| Formula | System | Method | Remark | Result |
|---|---|---|---|---|
| otherwise bare GaN(10-10) | reaction SiH3* → SiH2* + H* (decomposition of an adsorbed fragment; the group's H moves to a surface Ga atom that is three or more bonds from its site, and its Si atom bonds to a surface N atom that is two bonds from its site) at two bonded surface atoms (Ga-H and N-SiH3), A = 1.32 nm² per surface cell | ωB97M-V//r2SCAN+rVV10 | r2SCAN+rVV10 missed its lab check on barriers | reaction barrier 1.42 eV; reverse reaction barrier 0.85 eV |
| β-Si3N4(0001) with 6.0 Cl and 6.0 NH per nm² | etch step Cl2(g) → Cl (near the surface, with no covalent bond to it) + Cl (on the site's own Si), with the surface's Si-Cl parted, which frees Cl, where Cl isn't free, but shares its unpaired electron with Cl, 2.6 Å away (the first reaction of Cl2 near the Si-N back bond (to *N) of (*N)2(*NH)SiCl), 1.50 nm² cell | rev-vdW-DF2//r2SCAN+rVV10 | r2SCAN+rVV10 missed its lab check on barriers; a spin crossing wasn't calculated; another bond may react more easily; its electronic state is in doubt | activation energy from the adsorbed state 2.98 eV; ETS − E_separated reactants 2.80 eV; Ea,rev 0.93 eV; overall barrier (largest rise from any state to a later one) 2.98 eV |
| otherwise pristine InAs(001)-(2×4)β2 | reaction Cl* + H* → HCl(g) (recombinative desorption) at a threefold atom at the trench's edge and the dimer atom that it bears (In-Cl and As-H), A = 2.96 nm² per surface cell | HSE06-D3(BJ)//r2SCAN+rVV10 | r2SCAN+rVV10 missed its lab check on barriers | reaction barrier 1.17 eV; reverse activation energy from the adsorbed products 0.18 eV; energetic span of the reaction path, desorption included (largest rise from any state to a later one) 1.34 eV |
| otherwise clean Si0.5Ge0.5(001)-2×1, strained to the lattice of Si (−2.0%) | reaction AlCl2* → AlCl* + Cl* (decomposition of an adsorbed fragment; the group's Cl moves to a surface Si atom that is two bonds from its site, and its Al atom bonds to a surface Si atom that is bonded to its site) at the two atoms of one dimer (Si-AlCl2 and Si-Cl), 2.36 nm² cell | rev-vdW-DF2//r2SCAN+rVV10 | r2SCAN+rVV10 missed its lab check on barriers; one random arrangement of the alloy; the surface rearranged as it relaxed | reaction barrier 0.11 eV; reverse reaction barrier 0.00 eV |